Calculations on CuIn (R-3m, #166) with PET-OMAD-S (machine-learned potential) yield a heat of formation of 0.15 eV/atom. With revTPSS, we obtain for MnFePdNi (P4mm) a heat of formation of -0.06 eV/atom. With GGA-PBE, we obtain for NaLaGe2O6 (I-42m, #121) (remark: doubtful: it includes the strain energy of another functional's geometry) a heat of formation of -2.05 eV/atom. With DFT-LDA, we obtain for SnPb3Se3Te (P4mm) (remark: doubtful: it includes the strain energy of another functional's geometry) a heat of formation of -0.43 eV/atom.